Simulation summary

DFT-PBEsol gives cubic RhAl$_{3}$ intermetallic [Pm-3m, cubic] a lowest optical phonon frequency at Γ (imaginary shown as negative) of 138.2 cm-1. SevenNet-l3i5 (machine-learned potential) gives Pd3HgCd3Sn [Pm] a lowest optical phonon frequency at Γ (imaginary shown as negative) of 39.04 cm-1. PBE+D3(BJ) predicts that hexagonal I7 Se1 Ta3 [P6$_{3}$mc, hexagonal] (under an applied pressure of 2 GPa) has a lowest optical phonon frequency at Γ (imaginary shown as negative) of 25.11 cm-1. SevenNet-l3i5 (machine-learned potential) predicts that GeSi3 [Pm] has a lowest optical phonon frequency at Γ (imaginary shown as negative) of 86.41 cm-1. MACE-MPA-0 (machine-learned potential) gives orthorhombic HfSi (hafnium silicide) [Cmmm, orthorhombic] a lowest optical phonon frequency at Γ (imaginary shown as negative) of 30.09 cm-1. DFT (LDA) predicts that tetragonal ordered Ge$_{0.8}$Si$_{0.2}$ [I-4m2, tetragonal] has a lowest optical phonon frequency at Γ (imaginary shown as negative) of 67.31 cm-1. rVV10 gives hexagonal Mo1 Se1 Te1 [P6$_{3}$mc, hexagonal] a lowest optical phonon frequency at Γ (imaginary shown as negative) of 23.55 cm-1. MACE-MPA-0 (machine-learned potential) predicts that TaGeSi [I4mm] (on the lattice of WGeSi) has a lowest optical phonon frequency at Γ (imaginary shown as negative) of 174.2 cm-1. DFT-PBE predicts that an atomically thin sheet of Hf1 S1 Te1 has a lowest optical phonon frequency at Γ (imaginary shown as negative) of 86.10 cm-1. MACE-MPA-0 (machine-learned potential) predicts that orthorhombic SrYCo$_{4}$C$_{4}$ (strontium yttrium cobalt carbide) [F222, orthorhombic] has a lowest optical phonon frequency at Γ (imaginary shown as negative) of 77.93 cm-1. PBE+D3(BJ) gives wurtzite CdSe (biaxial ε$_{∥}$ = -0.8%, (11-20) plane) a lowest optical phonon frequency at Γ (imaginary shown as negative) of 25.89 cm-1. DFT (LDA) predicts that hcp Os has a lowest optical phonon frequency at Γ (imaginary shown as negative) of 171.0 cm-1. revPBE+D3(BJ) predicts that trigonal Al3 As2 P1 [P3m1, trigonal] has a lowest optical phonon frequency at Γ (imaginary shown as negative) of 66.86 cm-1. PET-OMat-S (machine-learned potential) predicts that trigonal C2 Si1 W1 [P3m1, trigonal] has a lowest optical phonon frequency at Γ (imaginary shown as negative) of 37.31 cm-1. GFN1-xTB (tight binding) predicts that monoclinic PdNi$_{7}$Si$_{8}$ (palladium nickel silicide) [Cm, monoclinic] (remark: doubtful: it relaxed to a cell whose proportions differ from the given one's by over 8%) has a lowest optical phonon frequency at Γ (imaginary shown as negative) of 68.97 cm-1. DFT-PBE gives TiSiO4 [P-6m2] a lowest optical phonon frequency at Γ (imaginary shown as negative) of -44.95 cm-1. DFT (LDA) predicts that SnGeSe2 [Pmc21] (-4.5% uniaxial strain along [100]) has a lowest optical phonon frequency at Γ (imaginary shown as negative) of 33.42 cm-1. RPBE gives Al2Nb [P6/mmm] (on the lattice of Al2Mo) a lowest optical phonon frequency at Γ (imaginary shown as negative) of 119.3 cm-1. DFT-PBE predicts that an atomically thin sheet of InSe (indium selenide) (+0.5% in-plane biaxial strain) has a lowest optical phonon frequency at Γ (imaginary shown as negative) of 36.69 cm-1. DFT-PBE gives trigonal S [P3$_{2}$21, trigonal] a lowest optical phonon frequency at Γ (imaginary shown as negative) of 57.24 cm-1. PBE+D3(BJ) gives hexagonal NbWSe$_{4}$ (niobium tungsten selenide) [P-6m2, hexagonal] a lowest optical phonon frequency at Γ (imaginary shown as negative) of 25.30 cm-1. PET-OMat-S+D3(BJ) (machine-learned potential) predicts that monoclinic Al1 B1 Ga2 N4 [Pm, monoclinic] has a lowest optical phonon frequency at Γ (imaginary shown as negative) of -112.6 cm-1. DFT-PBEsol gives trigonal Br1 Pb2 Sb1 [P3m1, trigonal] a lowest optical phonon frequency at Γ (imaginary shown as negative) of 50.44 cm-1. rigid-ion Morse (force field) gives rhombohedral Al$_{2}$O$_{3}$ (aluminum oxide) [R3m, rhombohedral] a lowest optical phonon frequency at Γ (imaginary shown as negative) of 200.3 cm-1. PBE+D3(BJ) gives hexagonal ordered In$_{0.5}$Ga$_{0.5}$S [P6$_{3}$mc, hexagonal] a lowest optical phonon frequency at Γ (imaginary shown as negative) of 21.24 cm-1. GFN1-xTB (tight binding) gives rhombohedral ordered PbSe$_{0.5}$Te$_{0.5}$ [R-3m, rhombohedral] a lowest optical phonon frequency at Γ (imaginary shown as negative) of -41.35 cm-1. PW91 gives tetragonal KMgAs (potassium magnesium arsenide) [P4/nmm, tetragonal] (biaxial ε$_{∥}$ = +3%, (100) plane) a lowest optical phonon frequency at Γ (imaginary shown as negative) of 89.12 cm-1. MACE-MPA-0 (machine-learned potential) gives rhombohedral RuCoNi$_{2}$ intermetallic [R3m, rhombohedral] a lowest optical phonon frequency at Γ (imaginary shown as negative) of 90.15 cm-1. DFT-PBEsol predicts that Al2GaN4Y [Cm, No. 8] (in the unit cell of InGaAl2N4) has a lowest optical phonon frequency at Γ (imaginary shown as negative) of 110.0 cm-1, a ⟨ε$_{∞}$⟩ of 5.818 and a polarization-averaged long-wavelength refractive index of 2.412. PET-OMat-S (machine-learned potential) predicts that Mo2W3N5 [P-6m2] has a lowest optical phonon frequency at Γ (imaginary shown as negative) of 50.27 cm-1. non-SCC DFTB (tight binding) predicts that beta-tridymite SiO2 [P63/mmc] (-0.8% uniaxial strain along [0001]) has a lowest optical phonon frequency at Γ (imaginary shown as negative) of -113.9 cm-1. PET-OMat-S (machine-learned potential) predicts that trigonal Hg1 Se1 Sn2 Te2 [P3m1, trigonal] has a lowest optical phonon frequency at Γ (imaginary shown as negative) of 35.34 cm-1.